amorphous SiO₂ with 4.1×10¹⁴ OH/cm², tricarbonyl(1,3-cyclohexadiene)ruthenium adsorbed, 1.45 nm² cell, gas at 10 Pa
functional: transition-state theory on r2SCAN+rVV10
remark: not checked against measurements; one patch of a glass that a learned potential made; the slab has a lower form
log10 of the equilibrium fractional coverage by the intact molecule, ignoring reactions (250 °C): -6.7

bare W(110), pentakis(dimethylamido)tantalum adsorbed on a full inhibitor layer of acetylacetone (enol) (bound by Hacac → C5H7O2* + ½ H2; 2.7 per nm²), 1.48 nm² cell, gas at 10 Pa
functional: transition-state theory on rev-vdW-DF2//r2SCAN+rVV10
remark: not checked against measurements; with estimated vibrations
log10 of the equilibrium fractional coverage by the intact molecule, ignoring reactions (250 °C): -10.3

amorphous Si3N4 with 4.3 NH2 and 4.3 NH per nm², carrying the product of Ru(dmbd)(CO)3 → Ru(dmbd)(CO)2* + CO, H2 adsorbed, 1.16 nm² cell, gas at 10 Pa
functional: transition-state theory on r2SCAN+rVV10
remark: not checked against measurements; one patch of a glass that a learned potential made; the slab has a lower form
log10 of the equilibrium fractional coverage by the intact molecule, ignoring reactions (250 °C): -8.0

amorphous Al₂O₃ with 7.2×10¹⁴ OH/cm², bis(cyclopentadienyl)dihydridomolybdenum adsorbed on a full inhibitor layer of aniline (bound by aniline + OH* → C6H6N* + H2O; 4.5 per nm²), less one molecule per cell,, 1.11 nm² cell, gas at 10 Pa
functional: transition-state theory on HSE06-D3(BJ)//r2SCAN+rVV10
remark: not checked against measurements; one patch of a glass that a learned potential made; the slab has a lower form; with estimated vibrations
log10 of the equilibrium fractional coverage by the intact molecule, ignoring reactions (250 °C): -6.6

clean (0001) surface of ruthenium, HfCl4 adsorbed on a full inhibitor layer of diethyl disulfide (bound by Et2S2 → 2 C2H5S*; 2.5 per nm²), less one molecule per cell,, 1.57 nm² cell, gas at 10 Pa
functional: transition-state theory on optB88-vdW//r2SCAN+rVV10
remark: not checked against measurements; with estimated vibrations
log10 of the equilibrium fractional coverage by the intact molecule, ignoring reactions (250 °C): 0.0